InNb2C MAX phase, wavelength: 633, thickness: 10
functional: r2SCAN
lowest of the three principal plasma energies: 3.18 eV
reflectance at 633 nm: 46 %
negative of the ratio of the real to the imaginary part of the permittivity at 633 nm: 0.00
lightness in CIE L*a*b* colour space: 74
a*: 2
CIELAB b*: -5